Simulation summary

DFT-r2SCAN gives SrGeIrO6 [#163] a mean Bader basin volume (Sr) of 17.6 Å³, a mean Bader basin volume (Ge) of 6.2 Å³, a mean Bader basin volume (Ir) of 10.8 Å³ and a mean Bader basin volume (O) of 14.4 Å³.

r2SCAN+rVV10 gives Tl3Y2BiS6 [#12] a hole mass (at 3° from the normal to the ab plane) of 0.29 m_e, a hole mass (at 3° from a) of 0.62 m_e and a hole mass (along b) of 0.64 m_e.

r2SCAN shifted to the HSE06 gap with spin–orbit coupling gives InTeI [#14] a refractive index at 589 nm (nearly perpendicular to the bc plane) of 2.74, a refractive index at 589 nm (at 7° from c) of 2.89 and a refractive index at 589 nm (along b) of 3.05.

DFT-r2SCAN gives ThPtAs [#156] an interband ε2 (0.5 eV) of 0.29, an interband ε2 (0.75 eV) of 2.6, an interband ε2 (1 eV) of 4.5, an interband ε2 (1.25 eV) of 10, an interband ε2 (1.5 eV) of 15 and an interband ε2 (2 eV) of 19.

DFT-r2SCAN gives EuCoAs2 [#63] a resistivity times mean free path along worst axis of 36.2 ×10⁻¹⁶ Ω m².

DFT-r2SCAN predicts that Sr3NiZn3 [C2/m] (remark: metallic, and in good metals electrons carry most of the heat) has a bulk over shear modulus of 2.60, a longitudinal sound speed of 3.22 km/s, a transverse sound speed of 1.62 km/s, a mean sound speed of 1.82 km/s, a Debye temperature of 181 K and a minimum lattice thermal conductivity of 0.40 W/(m K).

DFT-r2SCAN gives LaAg2Al4Si [P4/nmm] an elastic constant (C11) of 133 GPa, an elastic constant (C12) of 63.9 GPa, an elastic constant (C13) of 68.1 GPa, an elastic constant (C33) of 157 GPa, an elastic constant (C44) of 57.7 GPa and an elastic constant (C66) of 62.4 GPa.

DFT-r2SCAN gives LaYNi2P2 [#164] a nearest neighbours (Ni–P) of 2.27 Å, a nearest neighbours (Y–P) of 2.95 Å and a nearest neighbours (La–Ni) of 3.07 Å.

DFT-r2SCAN gives K2CdSn [Cmcm] a calculated least direct gap of 0.48 eV and a calculated band gap with spin-orbit coupling of 0.18 eV.

DFT-r2SCAN gives PtGe13Si17P [Pm] a nearest neighbours (Si–P) of 2.27 Å, a nearest neighbours (Pt–Si) of 2.32 Å, a nearest neighbours (Si–Si) of 2.34 Å and a nearest neighbours (Ge–Si) of 2.38 Å.

DFT-r2SCAN predicts that Ca2Pd4InAs3 [P-4m2] has an elastic constant (C11) of 119 GPa, an elastic constant (C12) of 68.1 GPa, an elastic constant (C13) of 90.1 GPa, an elastic constant (C33) of 147 GPa, an elastic constant (C44) of 28.3 GPa and an elastic constant (C66) of 29.8 GPa.

r2SCAN+rVV10 gives Pd2SbTe2 [#194] a states at Fermi level with spin-orbit coupling of 0.43 per eV per atom.

r2SCAN+rVV10 predicts that Sr3LaBi4Cu2O12 [P1] has an elastic constant (C45) of -0.4 GPa, an elastic constant (C46) of 0.1 GPa and an elastic constant (C56) of -0.5 GPa.

DFT-r2SCAN gives HfZr5In6 [Immm] a permittivity at 633 nm (ε1) of 3.2 and a permittivity at 633 nm (ε2) of 17.

DFT-r2SCAN gives Zr3Ir4 [R-3] a formation energy of -0.85 eV/atom.

DFT-r2SCAN gives ScZr3N [Pm-3m] (remark: metallic, and in good metals electrons carry most of the heat) a bulk over shear modulus of 2.00, a longitudinal sound speed of 6.06 km/s, a transverse sound speed of 3.32 km/s, a mean sound speed of 3.70 km/s, a Debye temperature of 413 K and a minimum lattice thermal conductivity of 0.99 W/(m K).

DFT-r2SCAN predicts that YCo2Ga2B [#123] has an absorption of a small sphere in water (400 to 700 nm) of 15 μm²/μm³ and an absorption of a small sphere in water (700 to 1350 nm) of 7.9 μm²/μm³.

DFT-r2SCAN predicts that La4Cu3Si [#25] has a volume of 25.5 Å³/atom.

DFT-r2SCAN predicts that Ca5Al5Bi [P-6m2] has a states at Fermi level with spin-orbit coupling of 0.13 per eV per atom.

DFT-r2SCAN predicts that Yb2MnH6 [#225] has a formation energy of -0.58 eV/atom.

DFT-r2SCAN predicts that Y2Rh2CuSi3 [Amm2] has a resistivity times mean free path along worst axis of 19.6 ×10⁻¹⁶ Ω m².

DFT-r2SCAN predicts that ErAuSn [#186] has a unscreened plasma energy of free electrons of 1.74 eV, a least unscreened plasma energy over polarisations of 1.15 eV, a lowest plasmon of 13.52 eV, a sunlight absorbed by an opaque piece of 49 %, a daylight through a 10 nm film of 14 % and a width of hyperbolic range of 0.00 eV.

r2SCAN+rVV10 gives GeSb4S7 [#164] a hole mass (in the ab plane) of 0.55 m_e and a hole mass (along c) of 0.54 m_e.

DFT-r2SCAN predicts that ordered Mg0.5Zn1.5Pt [#191] has a reflectance (450 nm) of 58 %, a reflectance (550 nm) of 65 %, a reflectance (633 nm) of 66 % and a reflectance (650 nm) of 67 %.

r2SCAN+rVV10 predicts that ordered PbSe0.25S0.75 [#65] has an energy above hull of 5 meV/atom, a cohesive energy of 3.71 eV/atom, a density of 7.75 g/cm³ and a formation energy with spin-orbit coupling of -0.549 eV/atom.

r2SCAN+rVV10 predicts that C13H11CuN3O5S [#1] has a mean Bader charge (Cu) of 1.20 e, a mean Bader charge (C) of 0.19 e, a mean Bader charge (O) of -0.84 e, a mean Bader charge (N) of -0.59 e, a mean Bader charge (H) of 0.09 e and a mean Bader charge (S) of 1.27 e.

DFT-r2SCAN gives Ho6Zn23 [#225] a permittivity at 633 nm (ε1) of -4.3 and a permittivity at 633 nm (ε2) of 25.

r2SCAN+rVV10 predicts that Fr2NaInBi2 [#72] has a volume of 41.6 Å³/atom.

r2SCAN+rVV10 gives tin(II) phenylphosphonate [#9] a field gradient Vzz (Sn) of -25.2 ×10²¹ V/m², a field gradient's asymmetry (Sn) of 0.25, a field gradient Vzz (P) of -1.86 ×10²¹ V/m² and a field gradient's asymmetry (P) of 0.25.

DFT-r2SCAN predicts that Sr8In2Ga [C2/m] (remark: metallic, and in good metals electrons carry most of the heat) has a bulk over shear modulus of 1.43, a longitudinal sound speed of 3.20 km/s, a transverse sound speed of 1.93 km/s, a mean sound speed of 2.13 km/s, a Debye temperature of 185 K and a minimum lattice thermal conductivity of 0.33 W/(m K).

DFT-r2SCAN gives Ag2PdF4 [I4/mmm] a hole mass (in the ab plane) of 2.9 m_e and a hole mass (along c) of 6.6 m_e.

DFT-r2SCAN predicts that Nb5Ru6Au [#71] has a plasma frequency of 2.61 eV, a rms Fermi velocity of 2.16 ×10⁵ m/s, a resistivity times mean free path of 18.0 ×10⁻¹⁶ Ω m², a lowest plasma frequency of 2.37 eV, a highest plasma frequency of 2.79 eV and a resistivity times mean free path along best axis of 16.1 ×10⁻¹⁶ Ω m².